Computed values

crystal  case  method  remark  result
Si vacancy near the interface of nitrided SiO2 on Si(110)  8.4 Å into the Si from interface 1, at a site bonded to 4 Si  HSE06  one site in one model; this method missed its lab check  isotropic 29Si hyperfine parameter at the most spin-polarized atom in charge state +1 -268.9 MHz
O vacancy with added H near the amorphous HfO2/amorphous SiO2 interface (model 2)  0.3 Å into the amorphous HfO2 from interface 1  HSE06  one site in one model; this method missed its lab check  isotropic 29Si hyperfine parameter at the most spin-polarized atom in charge state 0 -422.2 MHz